First-principles data

Cs2ThI6 (Fm-3m) (temperature: 300) was studied in self-consistent phonons (a learned potential corrected by PBEsol, on DFT's structure as the potential relaxed it when warm), where its SCPH static-limit frequency of the lowest superlattice phonon at 300 K with a potential corrected to the PBEsol level equals -8 cm^-1, its static SCPH frequency of the lowest cell-doubling mode at 300 K with a PBEsol-corrected potential equals -8 cm^-1, its static frequency ω of the lowest-lying q = 0 optical phonon at T = 300 K by SCPH on a PBEsol-corrected potential equals -8 cm^-1 and its anharmonicity metric σ_A (SCPH, T = 300 K, relaxed with an MLFF corrected to the PBEsol level) equals 0.39.
CuGaLa (No. 187) was studied in r2SCAN, where its magnetic moment per atom equals 0.00 μB per atom.
BaINSr (No. 166) was studied in r2SCAN+rVV10 with independent particles and HSE06's gap, where absorption reaches 1 per μm (remark: 0.57 eV above the gap), where its photon energy at which the absorption coefficient reaches 1 μm⁻¹ equals 2.53 eV.
Within r2SCAN+rVV10, CsSnCl3 (caesium tin chloride) (No. 161) is found to have a largest principal effective mass of holes of 0.98 m_e, an energy separation to the next band at the valence band maximum of 1.58 eV, a closest approach in energy of the next band to the lowest conduction band in the vicinity of the CBM of 0.00 eV, a minimum VB1–VB2 splitting over states near the VBM of 1.40 eV and a maximum electron or hole effective mass over all directions of 1.32 m_e.
Al2HfO5 (No. 10) was studied in r2SCAN, where its magnetic moment per atom equals 0.00 μB per atom.
LaPtP (I41md) was studied in linear response in PBEsol, where its EPC constant λ equals 0.49.
Within r2SCAN, AlIrLiMg (No. 166) is found to have a volume of 14.5 Å^3/atom.
Within HSE06, scheelite-type calcium wolframate is found to have a calculated E_g of 5.69 eV.
Within r2SCAN+rVV10, Br6Cl2TaTl (No. 2) is found to have an E_form of -0.97 eV/atom.
Ca2NNa (No. 166) was studied in r2SCAN, where its ρ equals 1.80 g/cm³, its E_coh per atom equals 3.17 eV/atom and its DOS at E_F equals 0.311 per eV per atom.
Within r2SCAN, BaO6TeZr (No. 149) is found to have a ρ of 5.15 g/cm³, a signed distance to the hull of all other phases (positive above) of 14 meV per atom and an E_coh per atom of 5.54 eV/atom.
Within r2SCAN+U, F5Li2U (No. 65) is found to have a volume of 10.5 Å^3/atom.